DFT results

Within r2SCAN + SOC, Sc2FeRu4RhB2 (space group P4/mbm, no. 127) is found to have a magnetic anisotropy constant of -1.06 MJ/m³ and a magnetic anisotropy energy of -0.85 meV per magnetic atom.
Within r2SCAN + SOC, Mo2CoRh5 (space group Amm2) is found to have a magnetic anisotropy constant of 0.13 MJ/m³ and a magnetic anisotropy energy of 0.088 meV per magnetic atom.